Calculated properties

## PbSnO3 [R-3, No. 148], using the CdSnO3 cell parameters
PET-OMAD-S (machine-learned potential) results
min. optical phonon freq. at Γ (imag. as negative): 102.2 cm-1

## B2 PdAl, [110]–[001] shear strain: +1.12%
r2SCAN results
min. optical phonon freq. at Γ (imag. as negative): 230.4 cm-1

## Ga4As3Bi [P-43m, No. 215]
MACE-MPA-0 (machine-learned potential) results
min. optical phonon freq. at Γ (imag. as negative): 61.77 cm-1

## rhombohedral EuOF
PBEsol results
min. optical phonon freq. at Γ (imag. as negative): 100.1 cm-1

## 1T-TaSe2 [P-3m1, No. 164]
HSE06+D3(BJ) results
min. optical phonon freq. at Γ (imag. as negative): 165.4 cm-1

## FrAg4Br5 [Immm, No. 71], using the FrK4Br5 cell parameters
PET-MAD-S 1.6 (machine-learned potential) results
min. optical phonon freq. at Γ (imag. as negative): -71.58 cm-1

## OsPdAs [F-43m]
PBEsol results
min. optical phonon freq. at Γ (imag. as negative): 192.4 cm-1

## MgIn2GeO6 [R3]
PBEsol results
min. optical phonon freq. at Γ (imag. as negative): 137.4 cm-1
average ε∞: 4.422
isotropically averaged refractive index n(λ → ∞): 2.103
birefringence (ne − no): -0.059

## CsRbH2Cl4 [I422]
SevenNet-0 (machine-learned potential) results
min. optical phonon freq. at Γ (imag. as negative): -959.4 cm-1

## YAlO2S [P4mm, No. 99]
HSE06 results
min. optical phonon freq. at Γ (imag. as negative): 207.2 cm-1

## MgHgZn2Te4 [P3m1, No. 156], under biaxial strain of -2% in the (0001) plane
PBEsol results
min. optical phonon freq. at Γ (imag. as negative): 22.63 cm-1

## fluorite-type NiSi2, under biaxial strain of +2.4% in the (111) plane
PBEsol results
min. optical phonon freq. at Γ (imag. as negative): 278.1 cm-1
phonon contribution to the basal-plane electrical resistivity at room temperature: 11.24 μΩ-cm
c-axis resistivity due to electron-phonon scattering at room temperature: 12.54 μΩ-cm
λ: 0.301
electron mean free path at room temperature: 12.03 nm
observed: unstrained NiSi2 (Fm-3m): resistivity 50 μΩ cm (approximate value, silicide formed at 750 C), resistivity 50 μΩ cm